Computed values

r2SCAN+rVV10 gives CsSnBr3 (P2_1/c) an energy required to release solid Br of 1.33 eV/atom and a first-stage gravimetric bromine release capacity of 24.4 %.
r2SCAN+D4 gives AcTeBr (P4/nmm) an energy required to release solid Br of 2.89 eV/atom and a first-stage gravimetric bromine release capacity of 18.4 %.
r2SCAN+rVV10 predicts that Hf2Br6Cl (C2) (remark: the crystal is unstable) has an energy required to release solid Br of 1.76 eV/atom.
r2SCAN+rVV10 predicts that Tl2TeBr6 (P4/mnc) has an energy required to release solid Br of 0.58 eV/atom and a first-stage gravimetric bromine release capacity of 31.5 %.
r2SCAN+rVV10 gives Cs2TiBr6 (Fm-3m) an energy required to release solid Br of 1.34 eV/atom and a first-stage gravimetric bromine release capacity of 10.1 %.
r2SCAN+rVV10 predicts that vacancy-ordered double perovskite Cs2PtBr6 (Fm-3m) has an energy required to release solid Br of 0.72 eV/atom and a first-stage gravimetric bromine release capacity of 34.0 %.